First-principles data

[RPBE on r2SCAN geometries] copper (Cu) (Fm-3m, No. 225), V substituting for Cu at an intrinsic stacking fault (ISF) on (111) (remark: not checked against measurements): segregation energy (on the site nearest the fault plane, negative if bound) = 0.017 eV, segregation energy (on the lowest site near the fault, negative if bound) = -0.004 eV
[DFT-HSE06] beta-silicon nitride, P at the N position (P(N)), charge +1, spin 1/2, on the N site with 3 Si at a mean 1.73 Å, about C3h symmetry, nucleus: Si with 3 N at 1.70 to 1.71 Å and 1 P at 2.12 Å, 2.12 Å from the atom with the most spin, mean of 3 alike (remark: this charge is never the stable one; the isotropic part lacks core polarization): principal ²⁹Si hyperfine value (smallest in size) = 19.0 MHz, principal ²⁹Si hyperfine value (middle in size) = 19.9 MHz, principal ²⁹Si hyperfine value (largest in size) = 22.9 MHz
[RPBE] the Si adatom on Si-terminated R-3m CaSi2(0001), ideal cut, lowest-energy termination (remark: the same calculation in r2SCAN missed its lab check on pure metals' adatoms; this ideal face wouldn't be stable in equilibrium): migration barrier = 0.88 eV
[ωB97M-V/SMD//B3LYP-D4] second transition state in the aqueous oxidation of the Si-Si bond of SiH(OH)-SiH2 in the ring SiH(OH)(SiH2)3 (a cluster model of amorphous silicon) by HO2⁻, 3 further explicit waters, etchant at 1 mol/L, multistep oxidation; at this point: Si-O forms, Si-Si breaks, O-O breaks and H transfer: Si-Si Wiberg bond order (bond to the leaving group) = 0.63, intrinsic atomic orbital charge on the central Si = 0.94 e, intrinsic atomic orbital charge on the leaving Si = 0.07 e
[rev-vdW-DF2] bilayer of α-In2Se3-type In2S3 (fourfold side down) in AbBcA AbBcA stacking, atomic planes listed from the bottom, A/B/C for anions and a/b/c for cations (remark: not checked against measurements; rough, as the gap is nearly or fully closed; a layer's own planes slip at some shifts, so it may keep its form only by symmetry): electrostatic potential step (vacuum above minus below) = -2525.1 mV
[PBEsol ΔSCF on r2SCAN+rVV10 geometries] bare TiN(100) surface, surface Ti atom (bonded to 5 N, and to C of the adsorbate; level with the adsorbate-free surface's top heavy atom) beside intact adsorbed MeCHO, adsorbed at an areal density of 0.86/nm² (remark: its lab check passed, but had no case like this): core-level Ti 2p3/2 binding-energy shift (relative to the substrate's own line) = 0.13 eV
[RPBE on rescaled rev-vdW-DF2 geometries] one S-for-Si substitution 0.5 Å deep in tetragonal MoSi2(112) with Si termination (remark: the same calculation in rev-vdW-DF2 missed its lab check on pure metals; metastable, as a structure with a displaced host atom lies lower): substitution energy (S taken from gaseous H2S minus H2, Si returned to solid Si) = 0.04 eV, segregation energy (from the like site 4.4 Å deep, negative if this site is favored) = -1.40 eV
[DFT-r2SCAN] P-substituted 4H-SiC (P63mc, 2.08% of C atoms replaced, dopant density 1.0×10²¹ cm⁻³), periodically repeated neutral dopants, h site coordinated by 4 Si, r2SCAN lattice constants of the pristine host, site symmetry 3m, no SOC (remark: not checked against measurements; another form is close in energy, and other methods may prefer it): number of free electrons per dopant = 1
[DFT-r2SCAN] amorphous 1:2:1 indium-gallium-zinc oxide, O atom (bonded to 2 In and 1 Ga; 3.22 Å from the defect) at an O vacancy (charge 0; the missing O was bonded to 3 In; nearest metals In at 1.8 Å, In at 2.0 Å, In at 2.6 Å, Ga at 3.4 Å and Ga at 4.0 Å) (remark: such values missed their lab check; a learned potential made the glass; includes a lasting rearrangement of the glass): quadrupole coupling C_Q of ¹⁷O = 5.29 MHz, field-gradient asymmetry η = 0.28
[ωB97M-V//ωB97X-D3(BJ)] loss of CO from gas-phase Ru(C2H4)(CO)3⁺ to form Ru(C2H4)(CO)2⁺ (remark: not checked against measurements; far from the other functionals): dissociation energy at 0 K = 1.46 eV
[ωB97M-V/SMD//B3LYP-D4 with 12 explicit outer waters] uncharged aqueous species [Zn(C3H5NO2S)(H2O)2], trigonal bipyramidal, singlet, ligand bound by 1 amine N, 1 carboxyl O and 1 thiol S; ligand, in any protonation state: L-cysteinate: total intrinsic atomic orbital charge on the outer waters = -0.08 e
[PBE0-D3(BJ)//ωB97X-D3(BJ)] the gas-phase dissociative electron attachment e⁻ + RhI(CO)3 → Rh(CO)3 + I⁻ (remark: not checked against measurements): thermochemical threshold energy at 0 K = -0.24 eV